Computed values

GeSiC2 in R3m
functional: r2SCAN
V/N: 12 Å³/atom

Ca₃N₆W₂ in I4/mmm
functional: rev-vdW-DF2
V/N: 14 Å³/atom